DFT results

Formula	Space group	Method	Remark	Electron effective mass [m_e]
orthorhombic ordered Na0.25Li1.75O	Imm2	HISS	-	0.57
monoclinic Zn2Sb2O7	C2/m	PBEsol+D3(BJ)	-	0.27
tetragonal KNaMgTe2	I-4m2	vdW-DF3-opt1	-	0.20
monoclinic La3AgO6	P2/m	PBEsol	doubtful	1.79